Calculated properties

Compound  Space group  System  Functional  Result
molybdenum hemicarbide (Mo2C)  P-31m  (10-10) slab, d_slab = 13.5 Å  HSE06  average DOS within approximately ±0.2 eV of the Fermi level 0.551 states/eV per atom
Y2RhGa6  P-3  -  PBEsol  average DOS within approximately ±0.4 eV of the Fermi level 0.546 states/eV per atom